{"formula": "aqueous ligand substitution [CrO2(O2)(H2O)] + H2O2 → [CrO(O2)2(H2O)] + H2O", "case": "ligand, in any protonation state: peroxide", "xc": "ωB97M-V/C-PCM//B3LYP-D4 with no outer waters", "remark": "not checked against measurements, and ωB97M-V/SMD's mean absolute error on binding constants is 8.1 log units", "log K at 25 °C": 6.0}
{"formula": "Si-I", "case": "substitutional bismuth impurity paired with a native silicon interstitial, charge -1, Cs symmetry, atom: the defect's Si, with 4 Si and 1 Bi as neighbours", "xc": "r²SCAN", "remark": "further local modes may be missing", "maximum eigenvalue of the atom's 3×3 on-site Hessian block (all other atoms frozen) [eV/Å²]": 15.3, "middle eigenvalue of the on-site force-constant matrix with all other atoms held fixed [eV/Å²]": 10.5, "self-force constant along the softest principal axis with the rest of the lattice frozen [eV/Å²]": 7.70}
{"formula": "O interstitial in amorphous In-Zn-O (In:Zn = 2:1)", "case": "at a site where it rests at charge 0 as a peroxide ion, with O bonded to In at 2.20 Å, In at 2.26 Å, and O bonded to In at 2.18 Å, In at 2.26 Å, In at 2.31 Å, Fermi level at the conduction band minimum, against ½O2", "xc": "r²SCAN", "remark": "a learned potential made the glass; not checked against measurements, and a related check on crystals missed; a single hole may be bound too weakly; one site in one model", "charged-state formation energy (q = -1) [eV]": 0.38}
{"formula": "amorphous SiO2 with 4.1 F atoms/nm²", "case": "Hf atom (bonded to 4 Cl, and to F of the surface) of intact adsorbed HfCl4, adsorbate coverage of 0.69 per nm²", "xc": "PBEsol ΔSCF on r2SCAN+rVV10 geometries", "remark": "its lab check passed, but had no case like this; one small patch, and a learned potential made the glass; the surface is metastable, as it has a lower form; its calibration, in a metal, may not carry over; less sure for a transition metal in a compound", "Hf 4f7/2 BE (vs. E_vac of the adsorbate-free surface, one-point calibration to experiment) [eV]": 23.21}
{"formula": "Co(acac)2 adsorbed on Al/Co-terminated CoAl(110)", "case": "acac: acetylacetonate", "xc": "r2SCAN+rVV10//rev-vdW-DF2", "remark": "the same calculation in rev-vdW-DF2 missed its lab check; may be bound too weakly, as this method favours another spin; the slab's lower magnetic state isn't used", "ΔE_ads (negative for stable adsorption) [eV]": -2.86, "energy of formation from Co(s), CH4(g), H2O(g) and H2(g) [eV]": 9.51}
{"formula": "2H-WSe2 (P63/mmc) with a substitutional P_Se density of 5.0×10²⁰ cm⁻³ (1.56% of the Se sublattice)", "case": "layered bulk, periodic dopants (q = 0), undoped r2SCAN+rVV10 cell, w/o SOC", "xc": "TASK on r2SCAN+rVV10 geometries", "remark": "not checked against measurements; the sampled k-points may miss some valleys", "EV − EF (undoped host with the same number of holes in jellium) [eV]": 0.265}
{"formula": "wurtzite ZnO", "sg": "P63mc", "case": "Fe on Zn's site, charge +1, 5 unpaired electrons, no free-carrier scattering, 1e20 defects/cm³", "xc": "HSE06 (partly with r2SCAN force constants) + T-matrix and Boltzmann transport", "remark": "the same calculation in r2SCAN missed its lab check on dopants that give free carriers; the defect's scattering is probably a little low; leaves out scattering by the defect's spin or reorientation", "phonon thermal conductivity normal to the c-axis at 300 K [W/(m K)]": 49.7, "lattice thermal conductivity along the c axis at 300 K [W/(m K)]": 51.1}
{"formula": "Pca2₁ ZrO2 with Y on 3.12% and Ta on 3.12% of the cation sites", "case": "zero stress, one Zr30YTaO64 special quasirandom structure (SQS)", "xc": "HSE06 on r2SCAN+rVV10 geometries", "remark": "not checked against measurements", "theoretical band-gap energy (counting any defect levels) [eV]": 5.26}